First-principles data

Formula & System & Method & Remark & Formation energy with the Fermi level at midgap [eV] & Most stable charge state with the Fermi level at midgap [e] \\
\hline
rock-salt PbS & As substitutional on Pb (AsPb), with the pure elements as reservoirs & r²SCAN+rVV10 with HSE06 band edges & not checked against measurements & 1.67 & 1 \\